Calculated properties

When P substituting for Se (site 3 of 3) in Hf4Se3Te5 (space group P3m1) (16.7% P) is calculated with DFT-LDA, the density of electronic states g(E) within roughly 0.4 eV on either side of the Fermi level is 0.313 states/eV per atom.